First-principles data

According to r2SCAN, I2PbS2Sn2 (C2/m) has a mean distance from Pb to its 3 nearest neighbours of 2.989 Å and a mean distance from Sn to its 3 nearest neighbours of 2.799 Å.